Simulation summary

PET-OMat-S (machine-learned potential) gives β-MoGe<sub>2</sub> (uniaxial strain ε = +3% along [100]) an energy relative to the unstrained cell of 9.914 meV/atom and a uniaxial stress, positive in tension of 6.712 GPa.

HSE06+D3 predicts that monoclinic PtSn<sub>2</sub>S<sub>6</sub> (#12) (ε<sub>biax</sub> = -1.5% in the (001) plane) has a longest distance from Sn to its first shell of neighbours of 2.552 Å and a strain normal to the (001) plane of 1.242 %.

N12 predicts that hexagonal RbGeBi (#186) has a formation energy of -0.08 eV per atom.

LAK gives LiVS2 (C2/m) (remark: doubtful: it includes the strain energy of another functional's geometry) a formation energy of -1.32 eV per atom.

BEEF-vdW predicts that cubic TiPd (#221) (at 16 GPa) has a density of states within about 0.2 eV of the Fermi level of 1.546 states/eV per atom, a mean Fermi velocity of 3.647 10⁵ m/s, an elastic constant C11 of 173.1 GPa, an elastic constant C12 of 234.1 GPa and an elastic constant C44 of 65.11 GPa.

DFT-PBEsol predicts that hexagonal CuSc<sub>3</sub>SiS<sub>7</sub> (#173) (strained +2.25% in shear between [1-100] and [11-20]) has an energy relative to the unstrained cell of 1.210 meV/atom and a shear stress of 0.975 GPa.

HISS gives tetragonal ZnNiY<sub>2</sub> (#123) an elastic constant C13 of 49.99 GPa, an elastic constant C33 of 113.8 GPa, an elastic constant C44 of 27.38 GPa, a Poisson's ratio (Hill average) of 0.306, a longitudinal speed of sound in a polycrystal of 4.451 km/s and a transverse speed of sound in a polycrystal of 2.355 km/s.

DFT-PBEsol predicts that tetragonal Al<sub>2</sub>Ru (#139) (uniaxial strain ε = -2% along [110]) has a volume of 13.5 Å³ per atom.

r²SCAN+D3(BJ) predicts that trigonal WNbS<sub>3</sub>Se (#156) has a formation energy of -1.04 eV per atom.

rVV10 gives triclinic C<sub>6</sub>H<sub>12</sub>S<sub>2</sub> (#2) a volume of 9.8 Å³ per atom.

DFT-r2SCAN predicts that orthorhombic VNb<sub>3</sub>O<sub>8</sub> (#47) (uniaxial strain ε = -0.8% along [100]) has a longest distance from Nb to its first shell of neighbours of 2.065 Å and a mean transverse strain of 0.255 %.

SG4 predicts that trigonal Sr<sub>2</sub>SH<sub>2</sub> (#164) has an elastic constant C13 of 28.24 GPa, an elastic constant C33 of 79.91 GPa, an elastic constant C44 of 31.33 GPa, a median energy of the optical transitions of 6.321 eV, a Poisson's ratio (Hill average) of 0.235 and a longitudinal speed of sound in a polycrystal of 4.895 km/s.

DFT-PBEsol gives TaNi7 (C2/m) (spins ferromagnetic) a volume of 11.1 Å³ per atom.

r²SCAN+SOC gives monoclinic CBr<sub>3</sub>F<sub>3</sub>Si (#12) (remark: doubtful: it includes the strain energy of another functional's geometry) a formation energy of -1.39 eV per atom.

OFR2 gives orthorhombic SnZnAsP (#24) (uniaxial strain ε = +3.6% along [100]) an electron effective mass of 0.03 electron masses.

CHGNet 0.3.0+D3(BJ) (machine-learned potential) predicts that triclinic C<sub>17</sub>H<sub>13</sub>F<sub>3</sub>O<sub>5</sub>S (#2) (remark: without LO-TO splitting) has a highest zone-center phonon of 3172 cm⁻¹.

SCAN predicts that orthorhombic CoIr<sub>2</sub>W (#40) (remark: doubtful: it includes the strain energy of another functional's geometry) has an energy relative to the Amm2 structure of 11.14 meV/atom.

DFT-HSE06 gives rhombohedral In<sub>2</sub>AgF<sub>7</sub> (#166) (uniaxial strain ε = -2.25% along [0001]) a mean transverse strain of 0.535 %.

DFT-r2SCAN gives tetragonal Ni<sub>2</sub>PdSc<sub>3</sub> (#123) a formation energy of -0.63 eV per atom.

BEEF-vdW gives trigonal FeMn<sub>2</sub>Ba<sub>3</sub>O<sub>9</sub> (#156) (+1.5% (0001) biaxial strain, out-of-plane dimension fixed) a computed band gap of 0.00 eV.

HSE06+D3(BJ) gives rhombohedral CaPS<sub>3</sub> (#148) a computed smallest direct gap of 3.917 eV.

DFT-r2SCAN gives rhombohedral NbCdO<sub>3</sub> (#148) a computed band gap of 0.00 eV.

DFT (LDA) gives monoclinic Al<sub>5</sub>Rh<sub>2</sub>Ti (#8) a density of states within about 0.2 eV of the Fermi level of 0.533 states/eV per atom.

DFT-PBEsol predicts that trigonal Pt<sub>2</sub>LaSrP<sub>2</sub> (#164) (ε<sub>biax</sub> = +1% in the (0001) plane) has a volume of 21.4 Å³ per atom.